Calculated properties

formula; space group; system; method; result; observed
KNaLuF5; C2221; -; r2SCAN+rVV10; "density 4.76 g/cm³; cohesive energy 5.12 eV/atom"; -
Ca₇F₁₂; No. 2; -; DFT-HSE06; calculated band gap 0.82 eV; -
Ag₂BaSiSe₄; No. 121; -; r2SCAN+rVV10; volume 25.7 Å³ per atom; -
SiN; Pbca; -; DFT-r2SCAN; calculated band gap 2.72 eV; -
Zn₅TeSe₄; No. 119; -; DFT-HSE06; calculated least direct gap 2.07 eV; -
Al₂PtLi; No. 225; -; DFT-r2SCAN; resistivity at 300 K 6.3 μΩ cm; -
PtRhLi₂; No. 187; -; r2SCAN+rVV10; energy of formation -0.36 eV per atom; -
CdMgLi; No. 63; -; DFT-r2SCAN; "density 4.09 g/cm³; energy above competing phases 8 meV/atom; cohesive energy 1.65 eV/atom; states at Fermi level 0.26 per eV per atom"; -
PaLuO₄; No. 123; -; HSE06 with spin-orbit coupling; "band gap with spin-orbit coupling in HSE06 3.90 eV; spin splitting at the valence edge in HSE06 0.000 meV; Rashba coefficient of the valence edge in HSE06 0.00 eV Å; spin splitting at the conduction edge in HSE06 0.000 meV; Rashba coefficient of the conduction edge in HSE06 0.00 eV Å; valley splitting of the valence edge in HSE06 0.000 meV"; -
NaCl-type MoH; -; -; PBEsol with the coupling to phonons; Sommerfeld coefficient γ 4.25 mJ/(mol K²); -
BaSrNCl; R3m; -; r2SCAN, of the electrons alone; "birefringence 0.162; refractive index 2.152"; -
CdGeO3; P-31c; -; DFT-r2SCAN; mean electron mass 0.23 electron masses; -
ThRhAl; P-62m; -; DFT-r2SCAN; "plasma energy in r2SCAN 3.27 eV; resistivity at 300 K of a square wire 8 nm wide in r2SCAN 39.8 μΩ cm; phonon-limited resistivity at 77 K by Ziman's formula in r2SCAN 8.59 μΩ cm; rise of the phonon-limited resistivity with temperature at 300 K 0.35 % per K; Drude lifetime of the electrons at 300 K in r2SCAN 10.1 fs; ratio of the highest to the lowest resistivity by direction in r2SCAN 2.06"; -
AlCaLiN₂; No. 14; -; DFT-r2SCAN; energy of formation -1.23 eV per atom; -
Tl2HgSiTe4; I-42m; -; r2SCAN+rVV10; "density 7.58 g/cm³; energy above competing phases -26 meV/atom; cohesive energy 2.79 eV/atom"; density = 7.687 g/cm³ (tetragonal, X-ray density)
LiGeBr3; P63; -; r2SCAN+rVV10; "density 3.94 g/cm³; cohesive energy 3.03 eV/atom"; -
LiNbMoO6; Pc; -; DFT-r2SCAN; net moment 0.00 μB per atom; -
Al₄W; No. 8; -; DFT-r2SCAN; root-mean-square Fermi velocity 3.03 10⁵ m/s; -
Al₂SrS₄; No. 97; -; r2SCAN+rVV10; volume 23.2 Å³ per atom; -
AuK₄BO₃; No. 187; -; r2SCAN+rVV10; "density 3.69 g/cm³; energy above competing phases 135 meV/atom; cohesive energy 4.08 eV/atom"; -
PtYGe; No. 62; -; DFT-r2SCAN; "share of sunlight that a flat surface absorbs 50 %; plasmonic quality −ε1/ε2 at 633 nm 0.00; reflectance at 633 nm 43 %; transmittance of daylight through a film 10 nm thick 35 %; contrast of the reflectance between polarisations at 633 nm 18 points"; -
Pt₃BaSe₄; No. 83; temperature: 300; Boltzmann equation in r2SCAN; mean lattice thermal conductivity at 300 K by the Boltzmann equation in r2SCAN 8.41 W/(m K); -
BaGe₃; No. 221; -; DFT-PBEsol; volume 23.4 Å³ per atom; -
AgAlTe2; P-4m2; -; DFT-HSE06; calculated band gap 1.48 eV; AgAlTe2 (chalcopyrite, I-42d): band gap = 2.27 eV (direct)